DFT results

We ran DFT (r2SCAN) on AlNaTe2 (P-3m1) and found that its density is 4.691 g/cm³, its mean distance to the nearest neighbour is 2.921 Å, its lattice constant a is 4.090 Å, its lattice constant c is 7.459 Å and its mean distance from Al to its 6 nearest neighbours is 2.823 Å. We ran hybrid DFT (HSE06) on Al3CoNi2PtRu (R3m) (2/2 SL) (remark: doubtful: it includes the strain energy of another functional's geometry) and found that its formation energy is -0.71 eV/atom.